CsScCdI6 (space group P312) was studied in r²SCAN, where its min. optical phonon freq. at Γ (imag. as negative) equals 28.91 cm⁻¹, its mean electronic dielectric constant ε∞ equals 3.546, its static refractive index n(0) averaged over directions equals 1.883 and its refractive index difference ne − no equals -0.245.